| Compound | Symmetry | System | Method | Result |
|---|---|---|---|---|
| copper | Fm-3m, no. 225 | substitutional Ru-P pair (both on Cu sites), 108-site supercell, 3.63 Å apart, on lattice sites 3.57 Å apart, sharing 4 host neighbours | r2SCAN | change in total relaxation volume on association of the two defects 0.1 Å^3; greatest distance moved by a host atom 0.04 Å; Bader charge on Ru -0.26 e; nearest Ru–Cu separation 2.54 Å; displacement of Ru from the ideal lattice site 0.04 Å; Bader charge on P -0.54 e |
| aluminium | Fm-3m, no. 225 | defect pair of titanium and off-center fluorine, each replacing one aluminum atom,, 108-site supercell, 4.34 Å apart, on lattice sites 4.88 Å apart, sharing 1 host neighbour, F beside 3 Al | r2SCAN | change in total relaxation volume on association of the two defects 0.5 Å^3; greatest distance moved by a host atom 0.17 Å; Bader charge on Ti 0.92 e; nearest Ti–Al separation 2.71 Å; displacement of Ti from the ideal lattice site 0.02 Å; Bader charge on F -1.05 e |